First-principles data

compound, space group, expt., method, E_f [eV per atom]
Cl9KMn2Rb3, P-3m1, -, r²SCAN+U+rVV10, -1.88
MnMoNbTi, F-43m, -, DFT-r2SCAN, -0.06
Al3Ta, I4/mmm, -, DFT-r2SCAN, -0.28
Pt4Sc3, R-3, -, DFT-r2SCAN, -1.27
K4MgO12W3, P-1, -, DFT-r2SCAN, -2.45
SrRuGe3, P63/mmc, -, DFT-r2SCAN, -0.43
GeLiO4Pd, Imma, -, DFT-r2SCAN, -1.45
NbP2Se6, P1, -, r²SCAN+rVV10, -0.35
Sr2SmCu2GaO7, Ima2, -, r²SCAN+U, -2.42
Mn4MoRu, F-43m, -, DFT-r2SCAN, 0.13
AuCuPd, Cmcm, -, DFT-r2SCAN, -0.08
Sc4Ir3Zn, R-3m, -, DFT-r2SCAN, -0.97
AuGaTi, F-43m, -, DFT-r2SCAN, -0.47
Ca5N4U, C2/m, -, DFT-r2SCAN, -1.18
Au2CeGeZn, I4mm, -, DFT-r2SCAN, -0.59
C3N6SrTh, R3, -, DFT-r2SCAN, -0.80
Br3Cs3Ge2I4, Immm, -, r²SCAN+rVV10, -1.19
YNiGa3Ge, I4mm, -, DFT-r2SCAN, -0.53
Mo3Rh4, Immm, -, DFT-r2SCAN, -0.17
Ce2Fe4O9Rb2, Cmmm, -, r²SCAN+U, -2.28
H2O10P3V, P2_1/c, -, r²SCAN+U, -2.23
Pt5Zr3, P4/mmm, -, DFT-r2SCAN, -1.14
B10NiTh2, Pbam, -, DFT-r2SCAN, -0.64
IrMg4Zn2, R-3m, -, DFT-r2SCAN, -0.22
LiRaLaS3, Pnma, -, r²SCAN+rVV10, -2.23
Co2SnTi2, Cmmm, -, DFT-r2SCAN, -0.27
I6O18Pr2, P2_1/c, Pr(IO3)3 (phase not stated): formation enthalpy = -333.8 kcal/mol (298 K), DFT-r2SCAN, -1.04
In5Pt, P2_1/m, -, DFT-r2SCAN, -0.26
As3Ca4Pd4, C2/c, -, DFT-r2SCAN, -1.01
La2Ni3Si, P6_3/mmc, -, DFT-r2SCAN, -0.46
Ca2Cl5Na, Cmcm, -, r²SCAN+rVV10, -2.59
Ca2Ga3Ir2Sn, Cm, -, DFT-r2SCAN, -0.65